First-principles data

orthorhombic Ag3LiO2 (No. 72), element: Ag by r2SCAN, harmonic → min. optical phonon freq. at Γ (DFT-r2SCAN, neg. if imag.) 47 cm⁻¹, max. phonon frequency at q = 0 (r2SCAN, without NAC) 472 cm⁻¹, softest cell-doubling zone-boundary phonon in r2SCAN (imaginary frequencies given as negative) 36 cm⁻¹, softest unstable phonon frequency calculated with the r2SCAN functional (negative, or 0 if there is none) 0 cm⁻¹, r²SCAN maximum phonon frequency ω_max 533 cm⁻¹, ⟨ω_ph⟩ (r2SCAN) 241 cm⁻¹
orthorhombic KLi2P (No. 59) by r2SCAN, harmonic → min. optical phonon freq. at Γ (DFT-r2SCAN, neg. if imag.) 78 cm⁻¹, max. phonon frequency at q = 0 (r2SCAN, without NAC) 475 cm⁻¹, softest cell-doubling zone-boundary phonon in r2SCAN (imaginary frequencies given as negative) 58 cm⁻¹, softest unstable phonon frequency calculated with the r2SCAN functional (negative, or 0 if there is none) 0 cm⁻¹, r²SCAN maximum phonon frequency ω_max 498 cm⁻¹, ⟨ω_ph⟩ (r2SCAN) 247 cm⁻¹